According to rev-vdW-DF2, the reaction AlH(CH3)2* → Al(CH3)2* + H* on Al/Ru-terminated RuAl(110) (remark: it probably has a faster way to split) has a d(Al–H) at the transition state for the bond being cleaved of 2.46 Å, a transition-state imaginary-mode wavenumber with immobile slab atoms, sign dropped of 457 cm-1, a q_Bader(ads) at the TS of 0.34 e and a zero-point energy correction to the forward activation energy of -0.09 eV.
At the rev-vdW-DF2 level, the reaction AlH3(N(CH3)3)* → AlH2(N(CH3)3)* + H* on Al/Rh-terminated RhAl(110) precovered with 3.0 CH2CHCH2 per nm² (periodic surface cell of 1.01 square nanometres) shows a d(Al–H) at the transition state for the bond being cleaved of 2.68 Å, a transition-state imaginary-mode wavenumber with immobile slab atoms, sign dropped of 392 cm-1, a q_Bader(ads) at the TS of 0.50 e and a zero-point energy correction to the forward activation energy of -0.05 eV.